We ran r²SCAN ΔSCF on r²SCAN+rVV10 geometries on a surface O atom (bonded to Si, and to Hf of the adsorbate; 0.5 Å below the adsorbate-free surface's top heavy atom; one of 2 alike) beside the adsorbed product of the step O-H* + O-HfBr3* → (O)2HfBr2* + HBr (earlier: HfBr4 binds at O-H and loses Br as HBr) on OH-terminated amorphous SiO2 (4.1 OH nm⁻²) (coverage 0.69 × 10¹⁴ cm⁻²) (remark: its lab check passed, but had no case like this; one small patch, and a learned potential made the glass; the surface is metastable, as it has a lower form; the product may have lower forms) and found that its O 1s BE (vs. E_vac of the adsorbate-free surface, one-point calibration to experiment) is 537.54 eV, its XPS chemical shift of O 1s from the substrate component is -0.66 eV, its O 1s XPS shift due to initial-state effects, measured from the substrate's own peak is -0.13 eV and its screening component of the substrate-referenced oxygen 1s binding-energy shift is -0.53 eV.